Ti2MoSi2 (P4/mbm), neutral Mo vacancy, 40-atom cell by r2SCAN -> avg. 1NN radial relaxation around the defect (+ outward, − inward) -0.051 Å, maximum host-atom displacement 0.122 Å
TiTaCo2 (P4/mmm), neutral Ta vacancy, 32-atom cell by r2SCAN -> avg. 1NN radial relaxation around the defect (+ outward, − inward) -0.054 Å, maximum host-atom displacement 0.210 Å
CdZn7S6Te2 (P3m1), neutral S vacancy (site 3 of 6), 48-atom cell by HSE06 -> avg. 1NN radial relaxation around the defect (+ outward, − inward) 0.032 Å, maximum host-atom displacement 0.833 Å
Sr2Zn4GeSi3 (P-4m2), neutral Si-on-Zn antisite (site 3 of 3), 30-atom cell by r2SCAN -> avg. 1NN radial relaxation around the defect (+ outward, − inward) -0.017 Å, maximum host-atom displacement 0.104 Å
HgZn3STe3 (P3m1), neutral Zn vacancy (next to 3 S and 1 Te), 32-atom cell by r2SCAN -> avg. 1NN radial relaxation around the defect (+ outward, − inward) 0.053 Å, maximum host-atom displacement 0.250 Å
WTiMo2S8 (Pmm2), neutral S vacancy (next to 2 Mo and 1 W), 24-atom cell by r2SCAN+D3(BJ) -> avg. 1NN radial relaxation around the defect (+ outward, − inward) -0.023 Å, maximum host-atom displacement 0.038 Å
BiIn2SbTe6 (Cm), neutral Te-on-In antisite (site 2 of 2), 30-atom cell by r2SCAN+D3(BJ) -> avg. 1NN radial relaxation around the defect (+ outward, − inward) 0.046 Å, maximum host-atom displacement 0.129 Å
HfSn3O8 (Immm), neutral Sn vacancy (site 2 of 2), 24-atom cell by PBEsol -> avg. 1NN radial relaxation around the defect (+ outward, − inward) 0.203 Å, maximum host-atom displacement 0.665 Å
SnMoSe4 (Cm), neutral Sn vacancy, 36-atom cell by r2SCAN+rVV10 -> avg. 1NN radial relaxation around the defect (+ outward, − inward) 0.042 Å, maximum host-atom displacement 0.732 Å
Mg2Cd4SSe5 (Pm), neutral Se vacancy (site 5 of 5), 48-atom cell by HSE06 -> avg. 1NN radial relaxation around the defect (+ outward, − inward) -0.224 Å, maximum host-atom displacement 0.941 Å
Y2IrNi (P4/mmm), neutral Ir-on-Ni antisite, 32-atom cell by r2SCAN -> avg. 1NN radial relaxation around the defect (+ outward, − inward) 0.003 Å, maximum host-atom displacement 0.013 Å
delafossite YbAgO2, neutral Yb vacancy, 28-atom cell by r2SCAN -> avg. 1NN radial relaxation around the defect (+ outward, − inward) 0.325 Å, maximum host-atom displacement 0.329 Å
La2Ir4CuAs3 (P-4m2), neutral La vacancy, 30-atom cell by r2SCAN -> avg. 1NN radial relaxation around the defect (+ outward, − inward) -0.025 Å, maximum host-atom displacement 0.096 Å
Y2RhGa6 (P-3), neutral Y vacancy, 27-atom cell by r2SCAN -> avg. 1NN radial relaxation around the defect (+ outward, − inward) -0.048 Å, maximum host-atom displacement 0.281 Å
ordered Ga0.625Al0.375As (P1), neutral Ga vacancy (site 4 of 5), 32-atom cell by r2SCAN -> avg. 1NN radial relaxation around the defect (+ outward, − inward) -0.134 Å, maximum host-atom displacement 0.200 Å
Sc4Pt3Ag (R-3m), neutral Pt vacancy (14-fold site), 32-atom cell by r2SCAN -> avg. 1NN radial relaxation around the defect (+ outward, − inward) -0.010 Å, maximum host-atom displacement 0.048 Å
Mg3Zn8Ga (Cm), neutral Mg vacancy (next to 4 Mg and 12 Zn), 36-atom cell by PBEsol -> avg. 1NN radial relaxation around the defect (+ outward, − inward) -0.032 Å, maximum host-atom displacement 0.137 Å
Ta3Nb2TiC6 (P1), neutral Ti-on-Nb antisite (site 1 of 2), 24-atom cell by r2SCAN -> avg. 1NN radial relaxation around the defect (+ outward, − inward) -0.023 Å, maximum host-atom displacement 0.025 Å
GaAl2P2As (Cm), neutral P vacancy (next to 3 Al and 1 Ga), 36-atom cell by r2SCAN -> avg. 1NN radial relaxation around the defect (+ outward, − inward) -0.166 Å, maximum host-atom displacement 0.402 Å
rutile ruthenium oxide, neutral Ru vacancy, 24-atom cell by PBEsol -> avg. 1NN radial relaxation around the defect (+ outward, − inward) 0.191 Å, maximum host-atom displacement 0.232 Å
Cd8S6SeTe (R3m), neutral Cd vacancy (site 5 of 8), 48-atom cell by r2SCAN -> avg. 1NN radial relaxation around the defect (+ outward, − inward) -0.041 Å, maximum host-atom displacement 0.149 Å
La8AsP3Te4 (R-3m), neutral La vacancy (next to 3 P and 3 Te), 32-atom cell by r2SCAN -> avg. 1NN radial relaxation around the defect (+ outward, − inward) 0.056 Å, maximum host-atom displacement 0.137 Å
TiNi4Cu (F-43m), neutral Cu-on-Ni antisite, 24-atom cell by r2SCAN -> avg. 1NN radial relaxation around the defect (+ outward, − inward) 0.011 Å, maximum host-atom displacement 0.035 Å
TiPtCuAl (F-43m), neutral Al-on-Pt antisite, 32-atom cell by r2SCAN -> avg. 1NN radial relaxation around the defect (+ outward, − inward) 0.051 Å, maximum host-atom displacement 0.134 Å